Crystal & Space group & Case & Theory & Specific surface energy [J/m^2] \\
\hline
RbHg2In4 & Cmmm & (131) surface & r²SCAN+rVV10 & 0.46 \\
AlCu$_4$Pr (010) surface & Cmmm & - & DFT (r2SCAN) & 1.36 \\
cubic Ca$_4$S$_3$ (calcium sulfide) & No. 220 & (110)-oriented surface & r²SCAN+rVV10 & 0.24 \\
(110) cubic intermetallic Mg$_3$Rh$_4$Al surface & No. 229 & - & DFT (r2SCAN) & 1.83 \\
tetragonal HfCo$_2$Si$_2$ (hafnium cobalt silicide) & No. 139 & (103)-oriented surface, NSP calculation & DFT (r2SCAN) & 2.15 \\
MnRhZn6 & P4/mmm & (110) surface & DFT (r2SCAN) & 1.43 \\
hexagonal Fe$_3$InSi$_2$ (iron indium silicide) & No. 191 & (21$\bar{3}$0)-oriented surface & DFT (r2SCAN) & 1.66 \\
tetragonal MgPd$_5$Te (magnesium palladium telluride) & No. 123 & (112)-oriented surface & DFT (PBEsol) & 1.25 \\
Sc3Ni2Si3 & Cmcm & (010) surface, no spin & DFT (r2SCAN) & 1.31 \\
rhombohedral Ca$_4$CdSe$_5$ (calcium cadmium selenide) & No. 160 & (11$\bar{2}$3)-oriented surface & DFT (r2SCAN) & 0.53 \\
monoclinic Cs$_3$LuI$_6$ (cesium lutetium iodide) & No. 5 & (001)-oriented surface & r²SCAN+rVV10 & 0.11 \\
Pd4Cu3 & C2/m & (100) surface & DFT (r2SCAN) & 1.66 \\
tetragonal GdZnSi$_3$ (gadolinium zinc silicide) & No. 107 & (110)-oriented surface & r²SCAN+rVV10 & 0.82 \\
(101) tetragonal intermetallic HfHg$_6$ surface & No. 123 & - & DFT (r2SCAN) & 0.36 \\
triclinic Bi$_3$VO$_7$ (bismuth vanadium oxide) & No. 2 & (001)-oriented surface & r²SCAN+rVV10 & 0.50 \\
(331) cubic intermetallic UMn surface & No. 227 & - & DFT (r2SCAN) & 2.18 \\
(101) monoclinic Sc$_5$AsTe$_5$ surface & No. 12 & - & r²SCAN+rVV10 & 0.60 \\
(10$\bar{1}$1) trigonal intermetallic CaAu$_6$Bi$_2$ surface & No. 156 & - & r²SCAN+rVV10 & 1.02 \\
(112) orthorhombic intermetallic NbVCr surface & No. 74 & - & DFT (r2SCAN) & 2.85 \\
(0001) trigonal In$_2$Sb$_4$S$_9$ surface & No. 165 & - & r²SCAN+rVV10 & 0.22 \\
(130) post-perovskite CaPtO$_3$ surface & - & - & DFT (r2SCAN) & 1.44 \\
monoclinic In$_2$Ti$_2$O$_7$ (indium titanium oxide) & No. 12 & (111)-oriented surface & DFT (r2SCAN) & 1.07 \\
(310) cubic intermetallic V$_3$Zn surface & No. 223 & - & DFT (r2SCAN) & 2.34 \\
(0001) hexagonal Ge$_2$Sb$_2$Te$_5$ surface & No. 164 & - & r²SCAN+rVV10 & 0.16 \\